{"compound": "MgO", "space_group": "Fm-3m", "system": "N_O-N_O complex, charge -1, spin 1/2, about D2h symmetry, nucleus: Mg with 2 N at 2.09 to 2.10 Å and 4 O at 2.11 to 2.16 Å, 2.09 Å from the atom with the most spin, mean of 2 alike", "method": "r²SCAN on HSE06 geometries", "quadrupole coupling eQVzz/h of ²⁵Mg [MHz]": 7.47, "net spin on the atom (in its Voronoi cell) [electrons]": 0.002}